DFT results

compound  system  functional  remark  Ge 3d5/2 BE (vs. E_vac of the adsorbate-free surface, one-point calibration to experiment) [eV]  Ge 3d5/2 BE shift from the substrate signal [eV]
Ge(100)-(2×1), with one H on each dimer atom  surface Ge atom (bonded to H and 2 Ge, and to F of the adsorbate; 0.1 Å above the adsorbate-free surface's top heavy atom; one of 2 alike) beside reacted XeF2 (split into Xe (with no bond to the surface) and 2 × F (on Ge)), coverage 0.78 per nm²  PBEsol ΔSCF on r2SCAN+rVV10 geometries  its lab check passed, but had no case like this; a 3p hole stands in for the 3d one; other products may be lower  34.48  0.78